Computed values

[r2SCAN meta-GGA] F impurity at the Σ5 (210)[001] symmetric tilt grain boundary in face-centered cubic Au, substituting for Au 1.3 Å from the boundary plane, one solute atom per 0.76 nm² (remark: this method missed its lab check): energy change on moving the solute from a substitutional site in bulk Au to the segregation site = -0.34 eV